Calculated properties

Q: What does r2SCAN give for a fluorine interstitial defect next to oxygen-site carbon in α-quartz SiO2 (q = -1)?
A: The Bader charge of O (one atom 3.3 Å from the defect's centre) is -1.62 e, the Bader charge of O (mean over 2 atoms 3.4 Å from the defect's centre) is -1.62 e and the Bader charge of Si (one atom 3.6 Å from the defect's centre) is 3.23 e.

Q: What does r2SCAN+rVV10 give for a free-standing (001) film of 6 cation layers cut from monoclinic (P21/c) HfO2 (with 1 HF taken up on each face per 26 Å² cell) (remark: not checked against measurements)?
A: The surface stress along the cell's 5.09 Å edge (positive if tensile) is 0.72 N/m, the surface stress perpendicular to the cell's 5.09 Å edge (positive if tensile) is 2.23 N/m and the magnitude of the shear surface stress along the cell's 5.09 Å edge is 1.12 N/m.

Q: What does ωB97M-V//r2SCAN+rVV10 with a CCSD(T) cluster correction give for the etch step (*Si)2(*SiH)SiH + HF(g) + H2O(g) → (*Si)2(*SiH)SiF + H2(g) + H2O(g) (HF replacing H, with H2O as the proton's relay) on (2×1)-reconstructed Si(100) carrying one H on every dimer atom (1.18 nm² supercell) (remark: r2SCAN+rVV10 missed its lab check on barriers)?
A: The activation barrier (from the adsorbed state) is 1.48 eV, the transition-state energy (relative to the separated reactants) is 0.83 eV, the reverse barrier (from the adsorbed products) is 2.16 eV and the overall barrier (largest rise from any state to a later one, desorption included) is 1.48 eV.

Q: What does r2SCAN+rVV10 give for TiCl4 on clean InAs(110) (adsorbed without dissociation, 0.64/nm²)?
A: The net Bader charge on the adsorbate is -0.50 e and the vacuum level shift on adsorption is 0.50 eV.

Task: estimate the RPBE on r2SCAN geometries result for the coherent (111) twin boundary with cations at the boundary plane in hafnium carbide HfC (Fm-3m, #225) (remark: not checked against measurements).
Answer: fault energy 811 mJ/m²

Task: estimate the r2SCAN result for the recoil ejection of GeH2 from the surface of (2×1)-reconstructed Si0.5Ge0.5(100) surface with one H bonded to each dimer atom and 4.9 HCl per nm² added afterward (kick along the outward normal to the group GeH2 as a whole, which has 1 Ge-Si and 1 Ge-Ge bonds to the surface and whose Ge lies 3.36 Å below the highest atom, 1.22 nm² cell at 0 K).
Answer: length of its Ge-Si bond to the surface (before the kick) 2.38 Å, length of its Ge-Ge bond to the surface (before the kick) 2.42 Å, mean Ge-H bond length within the group (before the kick) 1.54 Å and total Bader charge of the group (before the kick) -0.06 e

Q: What does B2GP-PLYP-D3(BJ)//ωB97X-D3(BJ) give for the gas-phase dissociative electron attachment e⁻ + GeMe(CF3) → GeMe + CF3⁻ (remark: not checked against measurements)?
A: The thermochemical threshold energy at 0 K is 1.10 eV.

Task: estimate the ωB97X-D3(BJ) result for gaseous MgCl(NEt2)⁺ (doublet, cation of: chloro(diethylamido)magnesium).
Answer: zero-point energy 3.763 eV

Q: What does LAK ΔSCF on r2SCAN geometries give for an O atom (neighbours Ga at 1.89 Å (which has 4 O), Ga at 1.92 Å (5 O), Ga at 2.08 Å (5 O), In at 2.30 Å (6 O); 2.45 Å from the defect) at an O vacancy holding two H (charge 0; as two H on metals; the missing O was bonded to 1 In and 2 Ga; nearest metals Ga at 1.9 Å, Ga at 2.0 Å, In at 2.2 Å, In at 3.2 Å and Ga at 3.2 Å) in amorphous In-Ga oxide (In:Ga = 1:1) (remark: not checked against measurements; a learned potential made the glass)?
A: The core-level O 1s binding-energy shift (relative to its element's mean in the defect-free film) is 0.35 eV.

Task: estimate the r2SCAN+rVV10 result for the ligand transfer F* + GaCl3 → Cl* + GaFCl2, which hands Cl to the added Al atom (originally bonded to 5 F) on α-AlF3(01-12) with one added AlF3 unit (1.92 nm² cell).
Answer: length of the new Cl-Al bond in the product 2.06 Å

Task: estimate the LAK on r2SCAN geometries result for a Ga atom (bonded to 4 O at 1.83 to 1.86 Å) in amorphous In-Ga-Zn oxide (In:Ga:Zn = 2:1:1) (defect-free, quenched sample 5) (remark: such values missed their lab check; a learned potential made the glass).
Answer: quadrupole coupling C_Q of ⁷¹Ga 8.1 MHz

Q: What does r2SCAN+rVV10//rev-vdW-DF2 give for the reaction SiClOC(CH3)(CHC(CH3)(O))* → SiOC(CH3)(CHC(CH3)(O))* + Cl* on Ni/Si-terminated NiSi(111) (remark: not checked against measurements; the surface itself rearranges)?
A: The reaction energy (each species adsorbed separately) is -0.32 eV.

Task: estimate the RPBE on rescaled r2SCAN geometries result for a free-standing 0.64 nm thick (0001) film of Ru (P63/mmc) (3 atomic layers, 300 K, current along [1-100]) (remark: not checked against measurements).
Answer: ballistic conductance per width (Fermi level shifted by -0.2 eV) 11.4 G₀/nm, ballistic conductance per width (Fermi level shifted by -0.1 eV) 11.8 G₀/nm, ballistic conductance per width (Fermi level shifted by +0.1 eV) 13.3 G₀/nm and ballistic conductance per width (Fermi level shifted by +0.2 eV) 13.8 G₀/nm

Task: estimate the transition-state theory on HSE06-D3(BJ)//r2SCAN+rVV10 result for the reaction Mo(CO)6 → Mo(CO)5* + CO at a full inhibitor layer of butyl(dimethylamino)dimethylsilane (bound by SiMe2(nBu)(NMe2) + H* → SiC6H15* + C2H7N; 2.7 per nm²) on a-Al2O3 slab with 7.2 surface OH per nm² (1.11 nm² supercell, gas pressure 10 Pa) (remark: not checked against measurements; from a constrained structure, not a true saddle; one patch of a glass that a learned potential made; the final products' energy is unknown; the slab has a lower form; with estimated vibrations).
Answer: log10 of the net rate per site in s⁻¹, ignoring competing reactions (150 °C) -68.4, log10 of the net rate per site in s⁻¹, ignoring competing reactions (250 °C) -55.4 and log10 of the net rate per site in s⁻¹, ignoring competing reactions (350 °C) -46.5

Task: estimate the LDA result for polar orthorhombic (Pca21) Hf0.5Zr0.5O2 with Lu on 6.25% of the cation sites and compensating vacancies on 1.56% of the O sites ((001) film at -2% biaxial strain, one quasi-random Hf15Zr15Lu2O63 cell, single domain, axis 1 the long one and 3 along the polarization as counted from fluorite) (remark: not checked against measurements).
Answer: piezoelectric constant e33 -0.93 C/m², piezoelectric constant e31 -0.30 C/m², piezoelectric constant e32 -1.57 C/m², piezoelectric constant e15 0.07 C/m² and piezoelectric constant e24 0.88 C/m²

Q: What does scalar-relativistic r2SCAN give for a single gas-phase pair of neutral Cl and Sr atoms (lowest state identified, spin-unrestricted SCF)?
A: The net number of unpaired spins (1.1 Å apart) is 3, the net number of unpaired spins (1.2 Å apart) is 1, the net number of unpaired spins (1.3 Å apart) is 1, the net number of unpaired spins (1.4 Å apart) is 1, the net number of unpaired spins (1.5 Å apart) is 1 and the net number of unpaired spins (1.6 Å apart) is 1.

Q: What does LDA give for a bilayer of α-In2Se3-type Ga2S3 (fourfold side down) on α-In2Se3-type Ga2S3 (fourfold side up) sliding from AcBbA BcCaB to AcBbA CaAbC stacking (anion positions in capital letters, lowest atomic plane first) (remark: the same calculation in r2SCAN+rVV10 missed its lab check)?
A: The width of a shear domain wall (Frenkel-Kontorova model) is 4.28 nm.

Task: estimate the rev-vdW-DF2 result for the band of the O-H stretch of hydrogen-bonded OH bonded to three Mg (2 modes per cell) at the reacting site after the step O-H* + MoO2Cl2 → O-MoO2Cl* + HCl on hydroxylated MgO(111), with 13.1 bridging OH per nm² (0.9 nm² surface cell) (remark: such values missed their lab check in r2SCAN+rVV10; the product may have lower forms).
Answer: harmonic wavenumber (intensity-weighted mean) 3629 cm-1

Q: What does RPBE on rescaled r2SCAN geometries give for interstitial F in Ni3Si (Pm-3m) (under 1 bar each of HF and H2, if no compound forms) (remark: not checked against measurements)?
A: The log10 of the solubility in F atoms per host atom (100 °C) is -66.2, the log10 of the solubility in F atoms per host atom (400 °C) is -38.8 and the log10 of the solubility in F atoms per host atom (800 °C) is -26.0.

Q: What does harmonic transition-state theory on rev-vdW-DF2 give for the reaction MoO(NH3)Cl3* → MoOCl3* + NH3* on Mo/N-terminated β-Mo2N(001) (remark: this method missed its lab check on barriers; only an estimate, as no saddle converged)?
A: The log10 of the forward rate constant in s⁻¹ (200 °C) is 3.9, the log10 of the forward rate constant in s⁻¹ (300 °C) is 5.7 and the log10 of the forward rate constant in s⁻¹ (400 °C) is 7.0.

Q: What does HSE06 on r2SCAN geometries give for a Ga atom (bonded to 5 O; 3.47 Å from the defect) at an O vacancy (charge 0; the missing O was bonded to 2 In and 2 Zn; nearest metals Zn at 1.5 Å, Zn at 1.9 Å, In at 1.9 Å, In at 2.4 Å and Ga at 3.5 Å) in amorphous InGaZnO4 cooled from the melt at 270 K/ps (remark: such values missed their lab check; a learned potential made the glass)?
A: The quadrupole coupling C_Q of ⁷¹Ga is 23.5 MHz.

Q: What does PBE0-D3(BJ)/SMD//B3LYP-D4 with no outer waters give for NH3 binding to [Pd(NH3)(H2O)3]²⁺ in water (giving [Pd(NH3)2(H2O)2]²⁺ + H2O) (remark: the same calculation in ωB97M-V/SMD missed its lab check; the method's mean absolute error on like measurements is 8.8 log units)?
A: The log10 of the binding constant at 25 °C is 14.4.

Task: estimate the CCSD(T)//ωB97X-D3(BJ) result for F⁺ fragment ion production via e⁻ + TaF2Cl3 → TaFCl3 + F⁺ + 2e⁻ in the gas phase (remark: not checked against measurements).
Answer: thermochemical threshold energy at 0 K 22.92 eV

Q: What does rev-vdW-DF2 give for H2O on Al-terminated Al3Ta(110) (remark: this method missed its lab check)?
A: The adsorption energy (negative if bound) is -0.55 eV.

Task: estimate the HSE06 on r2SCAN geometries result for an In atom (bonded to 7 O; 3.27 Å from the defect) at interstitial H (charge -1; as a hydroxyl; nearest metals Zn at 2.6 Å, In at 2.7 Å, In at 2.8 Å, In at 3.0 Å and Ga at 3.2 Å) in a-InGaZnO (In:Ga:Zn = 2:2:1) (remark: such values missed their lab check, which had only other elements; a learned potential made the glass; metals trap two of the electrons, and in HSE06 such forms are almost never as stable as charge +1; includes a lasting rearrangement of the glass).
Answer: quadrupole coupling C_Q of ¹¹⁵In 245 MHz

Task: estimate the r2SCAN+rVV10//rev-vdW-DF2 result for BH2OC(CH3)(CHC(CH3)(O))* → BH2* + acac* on Ni(111) (acac: acetylacetonate) (remark: not checked against measurements).
Answer: reaction energy (each species adsorbed separately) 0.29 eV

Task: estimate the r2SCAN+rVV10 result for a neutral Mg atom on Ga's site in H-covered GaN(0001)-2×2 with N adatoms (1.05 nm² cell) (remark: includes a rearrangement of the surface; the polar slab has an unscreened field).
Answer: Bader charge of the Mg atom (in the top atomic layer (a covered site)) 1.68 e

Task: estimate the ωB97M(2)//PBE0-D3(BJ) result for the gas-phase reaction GeCl2(NH2Me) → GeCl2 + MeNH2 (remark: not checked against measurements).
Answer: bond dissociation enthalpy at 298 K 104.3 kJ/mol

Q: What does r2SCAN-D4//ωB97X-D3(BJ) give for gaseous GeH2(tBu) (name: (tert-butyl)dihydridogermanium) (remark: not checked against measurements)?
A: The vertical ionization energy is 7.86 eV, the adiabatic ionization energy is 7.04 eV, the vertical electron affinity is 0.85 eV, the adiabatic electron affinity is 1.52 eV and the anion vertical detachment energy is 1.98 eV.

Q: What does RPBE ΔSCF on r2SCAN+rVV10 geometries give for a surface Co atom (bonded to 9 Co, and to N of the adsorbate; level with the adsorbate-free surface's top heavy atom; one of 2 alike) beside reacted NF3 (split into N (on Co) and 3 × F (on Co)) on pristine Co(0001) (at a coverage of 1.19/nm²) (remark: its lab check passed, but had no case like this; its calibration, in a metal, may not carry over; other products may be lower; about the mean of a spin-split line)?
A: The core-level Co 2p3/2 binding energy (from the Fermi level, calibrated to one measured line) is 778.47 eV.

Q: What does r2SCAN-D4//ωB97X-D3(BJ) give for gaseous RhBr2⁺ (triplet, cation of: rhodium dibromide) (remark: a ground state's spin is unsure)?
A: The electronic energy of the quintet relative to the triplet is -0.16 eV.

Q: What does harmonic transition-state theory on r2SCAN+rVV10//rev-vdW-DF2 give for the elementary step Mo(CH3)F5* + * → MoF5* + CH3* on Mo(110) (remark: the same calculation in rev-vdW-DF2 missed its lab check on barriers; no saddle, as the path falls straight to the products; a reactant or product has no intact minimum; further bonds break past the saddle)?
A: The log10 of the backward rate constant in s⁻¹ (300 °C, per site at unit coverages) is -2.3.